[HSE06 on r2SCAN geometries] low-density a-InGaZnO4 (ρ = 5.53 g/cm³), O atom (bonded to 3 In and 1 Zn at 2.15 to 2.19 Å), defect-free, quenched sample 8 (remark: such values missed their lab check; a learned potential made the glass): ¹⁷O QCC (C_Q) = 5.09 MHz